First-principles data

| Formula | Symmetry | Case | Method | Remark | Result |
|---|---|---|---|---|---|
| Ti2GaC | R-3m | (11-20) surface, 6.1 Å film | HSE | doubtful: it includes the strain energy of another functional's geometry | surface energy γ 2.7 J m⁻² |
| SrCuO4 | P-1 | - | GGA-PBEsol | - | average volume per atom 13 Å³/atom |
| low-pressure Mg3BN3 | - | substitutional antimony on the boron site (SbB), 1 out of 6 | MACE-MPA-0 (machine-learned potential) | - | ΔE_sub 4.1 eV |
| Ba8Ca | I4/mmm | (100) surface, 19.1-Å-thick slab | r²SCAN | - | surface energy γ 0.4 J m⁻² |
| MoIr4Rh2Ga | P4/mmm | - | HSE | - | theoretical E_gap 0.0 eV |
| KZrTe2 | R3m | (11-20) surface, 4.1 Å film | GGA-PBEsol | doubtful: the cell's symmetry or starting geometry may have kept it from a lower structure | N(E) within ~0.2 eV of EF 0.933 states/eV per atom |
| TlPS3 | Immm | (110) surface, 20.5-Å-thick slab | r2SCAN+SOC | - | electron affinity (EA) 3.7 eV |
| W3SiGe5 | C2 | - | r²SCAN | - | E_f 0.2 eV/atom |
| chalcopyrite ZnSnAs2 | - | substitutional rhodium on the zinc site (RhZn), 1 out of 8 | r²SCAN | - | a-axis lattice constant 5.902 Å; c-axis lattice parameter 11.62 Å; average nearest-neighbor distance at the 4-coordinate dopant site 2.360 Å; relative change in mean atomic volume 0.055 % |
| IrF4 | Fdd2 | (010) surface, 16.7-Å-thick slab | HSE | - | magnetization M 0.3 μ_B/atom |
| BaAgBiSe3 | P2_1/m | (010) surface, 6.4-Å-thick slab | HSE | - | theoretical minimum direct band gap 1.735 eV |
| BaP2O4H4 | Ccce | F substituting for O, 1 in 16 | rVV10 | - | net spin magnetic moment per cell 1 μ_B; maximum site-projected spin moment 0.151 μ_B |
| MnPd10 | C2/m | (001) surface, 5.9-Å-thick slab | GAM | - | N(E) within ~0.2 eV of EF 1.403 states/eV per atom; spin polarisation near the Fermi level -9.07 %; maximum site-projected spin moment 4.079 μ_B |
| Pt4Ni3Ga | I4/mmm | - | r²SCAN | doubtful | E_f -0.3 eV/atom |
| Ba4AuPSeS | Pm | - | GGA-PBEsol | - | theoretical E_gap 0.2 eV |
| VW | Fd-3m | (001) surface, 12.2-Å-thick slab | r²SCAN | - | mean NN distance 2.621 Å; z_max − z_min of the slab's atomic positions 10.68 Å; shortest interatomic distance 2.571 Å |
| HfNb2IrO8 | Cmmm | - | HSE | - | theoretical E_gap 0.0 eV |
| VFeIrRh | I-4m2 | - | PBEsol+DMFT | - | largest persistent d-electron local moment in the paramagnet 1.560 μ_B; largest unscreened (instantaneous) d-shell local moment 2.272 μ_B |
| ZrGeO4 | I41/a | Rh substituting for Zr, 1 in 8 | GGA-PBEsol | - | net spin magnetic moment per cell 1 μ_B; maximum site-projected spin moment 0.501 μ_B |
| SrLu2F8 | C2/m | - | HSE | - | threshold energy for strong absorption (10 per micrometer) 10.70 eV; reflectance R at λ = 589 nm 4.111 %; optical constant n at 589 nm 1.509; optical extinction coefficient at a wavelength of 589 nm 0.000; optical constant n at 193 nm 1.586; optical extinction coefficient at a wavelength of 193 nm 0.000 |
| SnGe2Te6 | C2/c | (110) surface, 8.7-Å-thick slab | LDA | - | work function φ 5.4 eV |
| MnPtCu2 | P4/mmm | - | r²SCAN | - | N(E) within ~0.4 eV of EF 0.256 states/eV per atom; spin polarisation near the Fermi level -13.07 %; maximum site-projected spin moment 4.171 μ_B |
| Cd5Zn3S8 | P3m1 | neutral vacant zinc site (VZn) (site 3 of 3), 48 atoms per supercell, pure elements as reference | r²SCAN | - | defect formation energy 4.6 eV |
| Ga4N3P | R3m | (11-20) surface, 8.3-Å-thick slab | HSE | - | theoretical E_gap 1.3 eV |